| Compound | Space group | Case | Functional | Remark | E_f [eV] |
|---|---|---|---|---|---|
| CuBiIn4Se8 | R3m | neutral In vacancy (4-fold site), 28-atom cell, from the pure elements | HSE | doubtful: it includes the strain energy of another functional's geometry | 3.4 |
| tetragonal CdHg₆ZnS₈ | P4̄2m | neutral V(Hg) center (site 1 of 3), vs. pure elements, 32 atoms/cell | MACE-MPA-0 (machine-learned potential) | - | 1.8 |
| NbPd4 | I4/m | neutral Pd vacancy, 40-atom cell, Nb-rich | r2SCAN+SOC | doubtful: it includes the strain energy of another functional's geometry | 1.3 |
| cubic PdGeTe | P2₁3 | neutral Te(Ge) center, vs. pure elements, 24 atoms/cell | PET-MAD-S 1.6 (machine-learned potential) | - | 0.1 |
| Ti6CO2 | Pnnm | neutral C vacancy, 36-atom cell, from the pure elements | HSE | doubtful: it includes the strain energy of another functional's geometry | 2.0 |
| monoclinic Ca₄LuB₃O₁₀ | Cm | neutral V(O) center (site 4 of 6), vs. pure elements, 36 atoms/cell | GGA-PBEsol | - | 6.3 |
| monoclinic In₂Ga₂STe₅ | Cm | neutral Gaᵢ center, vs. pure elements, 30 atoms/cell | r²SCAN | - | 1.1 |
| trigonal SrZn₂F₆ | P3̄1m | neutral V(F) center, vs. pure elements, 27 atoms/cell | SevenNet-l3i5 (machine-learned potential) | - | 5.1 |
| W3MoSe6Te2 | Imm2 | neutral Se vacancy (next to 3 W), 24-atom cell, from the pure elements | rVV10 | - | 2.8 |
| monoclinic Mo₄S₄Se₃Te | Cm | neutral Te(Mo) center (site 1 of 4), vs. pure elements, 24 atoms/cell | r2SCAN+rVV10 | doubtful: it includes the strain energy of another functional's geometry | 6.0 |
| hexagonal Ba₃In₃Ga₂ | P6₃/mmc | neutral In(Ga) center, vs. pure elements, 32 atoms/cell | GGA-PBEsol | - | -0.1 |
| MgNi2IrO6 | R3 | neutral Ar interstitial, 40-atom cell, from the pure elements | GGA-PBEsol | - | 7.3 |
| tetragonal Y₂AgZn₄Al₃ | P4̄m2 | neutral V(Zn) center (site 3 of 3), vs. pure elements, 30 atoms/cell | r²SCAN | doubtful | 1.1 |
| tetragonal CaAg₂Zn₂ | I4/mmm | neutral V(Ca) center, vs. pure elements, 25 atoms/cell | r2SCAN+D3(BJ)-ATM | - | 3.0 |
| Ag2HgSe2 | C2/m | neutral Se vacancy, 35-atom cell, from the pure elements | optPBE-vdW | doubtful: it includes the strain energy of another functional's geometry | 1.2 |
| tetragonal ScZr₂InN | P4/mmm | neutral Sc(Zr) center, vs. pure elements, 30 atoms/cell | MACE-MPA-0 (machine-learned potential) | - | -0.3 |